First-principles data

## orthorhombic ordered Ti₂MnRh₂AuAl₁.₅Ga₀.₅ (#42), +3% [010] uniaxial strain, lateral dimensions fixed
PET-OMAD-S (machine-learned potential) results
energy relative to the unstrained cell: 10.65 meV/atom
uniaxial stress, positive in tension: 7.990 GPa

## monoclinic Mg₃Y₄Co₂ (#10), +1.5% strain applied along the [100] axis
SevenNet-0 (machine-learned potential) results
energy relative to the unstrained cell: 0.684 meV/atom
uniaxial stress, positive in tension: 0.595 GPa